Compound & Symmetry & Case & Functional & Remark & Surface formation energy [J/m²] \\
\hline
ZrCoGe (010) surface & Pnma, orthorhombic & 3.9 Å slab & PBEsol & - & 2.22 \\
PuRh3 & Pm-3m & (111) surface, 9.1 Å film & LDA (VWN) & doubtful: it includes the strain energy of another functional's geometry & 2.32 \\
HfTi$_{4}$C$_{2}$N$_{3}$ (110) surface & I4mm, tetragonal & 4.3 Å slab & r2SCAN & - & 1.69 \\
Ta$_{3}$Ru$_{4}$Al (110) surface & P4/mmm, tetragonal & 4.3 Å slab & HSE06 & doubtful: it includes the strain energy of another functional's geometry & 2.50 \\